At the r2SCAN+rVV10 level, the ligand transfer O* + SOF2 → O-SOF* + F*, which hands F to a top Zn atom (originally bonded to 3 O) on bare (10-10) surface of wurtzite ZnO (A = 1.34 nm² per surface cell) shows a qTS(Zn) of the reacting atom (Bader) of 1.34 e, a qTS(O) of the reacting atom (Bader) of -1.15 e, a qTS(S) of the reacting atom (Bader) of 2.29 e and a qTS(F) of the reacting atom (Bader) of -0.62 e.

According to r2SCAN on HSE06 geometries, Zn on Ga's site next to Zn on Ga's site in β-Ga2O3 (C2/m) (charge -1, spin 1/2, on the Ga site with 4 O at a mean 1.84 Å and the Ga site with 4 O at a mean 1.84 Å, about Cs symmetry, nucleus: O with 1 Ga at 1.97 Å and 2 Zn at 1.99 Å, with the most spin) has an eQV_zz/h at the ¹⁷O nucleus of -10.5 MHz and a spin density integrated over the atom's Voronoi cell of 0.741 electrons.

According to r2SCAN+rVV10, the band of the Si-O stretch of OH bonded to Si (the higher in wavenumber of 2 such; one mode per cell) at the reacting site after the step Zn-O-H* + Hf(NMe2)4 → Zn-O-Hf(NMe2)3* + HNMe2 (earlier: ZnMe2 binds at O-H and loses Me as CH4, then H2O replaces the grafted group's Me with OH, releasing CH4) on OH-terminated α-cristobalite SiO2(101) with 4.9 single Si-OH groups per nm² (A_cell = 1.6 nm²) (remark: the product may have lower forms) has a ⟨d⟩ of the stretching bonds of 1.606 angstrom and a Cartesian force constant of the bonded pair projected onto the bond axis of 29.4 eV/Å².

According to RPBE, O diffusion along the coincidence interface of Rh(111) with TiN(001) (matched at 16:11 surface cells, rotated by 4.3°, TiN strained by 2.4% and -0.8%) (remark: the same calculation in r2SCAN missed its lab check; an idealized interface) has an activation energy for migration of interstitial O along [-101] of 1.44 eV and an activation energy for migration of interstitial O along [1-21] of 1.44 eV.

At the RPBE//r2SCAN+rVV10 level, the ligand transfer F* + Ga(NMe2)3 → NMe2* + GaF(NMe2)2, which hands NMe2 to a top Al atom (originally bonded to 3 O and 3 F) on fluorinated α-Al2O3(0001), with 15.3 F per nm² (1.37 nm² cell) (remark: not checked against measurements; a surface atom is also pulled from its site; the product has a lower form) shows a ΔEr from isolated reactants to desorbed products of 1.85 eV.

At the r2SCAN+rVV10 on rescaled r2SCAN geometries level, the V_Hf–He complex in HfN (hafnium nitride) (Fm-3m) (remark: not checked against measurements) shows a log10 of the vacancy concentration per host atom required to trap 50% of the He at 100 °C of -50.3, a log10 of the vacancy concentration per host atom required to trap 50% of the He at 400 °C of -28.1 and a log10 of the vacancy concentration per host atom required to trap 50% of the He at 800 °C of -17.8.

According to HSE06, Nb on Hf's site next to interstitial F in monoclinic HfO2 (P21/c) (charge -2, spin 1, about C1 symmetry, nucleus: Hf with 7 O at 2.01 to 2.27 Å, 3.37 Å from the atom with the most spin) (remark: hardly checked against measurements for such a metal; the isotropic part lacks core polarization) has a ¹⁷⁷Hf HFC principal value Aii (lowest in magnitude) of 6.46 MHz, a ¹⁷⁷Hf A-tensor eigenvalue of intermediate magnitude of 6.90 MHz and a principal component of A(¹⁷⁷Hf) with the largest absolute value of 6.98 MHz.

At the LAK on r2SCAN geometries level, anatase TiO2:Ce (I41/amd) with Ce_Ti on 6.25% of Ti sites, 1.8×10²¹ cm⁻³ (periodically doped with neutral impurities, r2SCAN cell parameters from before doping, excluding SOC) (remark: not checked against measurements) shows a valence-band shift ΔEv relative to the undoped crystal, aligned at the host cores of -0.036 eV, a VBM spectral weight of 92 %, a percentage contribution of cerium to the valence band maximum (VBM) of 2.9 %, a dopant-induced CB edge shift (host-core reference) of 0.027 eV, a conduction-band-edge spectral weight after doping of 85 % and a Ce contribution to the conduction band minimum of 0.2 %.